compound; symmetry; case; method; ¹¹B quadrupolar coupling constant CQ [MHz]; Voronoi spin population of the atom [electrons]
h-BN; P6_3/mmc; vacancy–C complex (VN–CN), at the measured lattice, charge +1, spin 1/2, about Cs symmetry, nucleus: B with 2 N at 1.43 to 1.44 Å and 1 C at 1.51 Å, 1.51 Å from the atom with the most spin; r²SCAN on HSE06 geometries; 4.21; 0.019